Simulation summary

Calculations on Bi4AlGa3O12 [P2] with HSE06 (remark: doubtful: it includes the strain energy of another functional's geometry) yield an E<sub>mix</sub> (ref. BiGaO<sub>3</sub> and BiAlO<sub>3</sub>, both Pcca) of 1.554 meV atom⁻¹.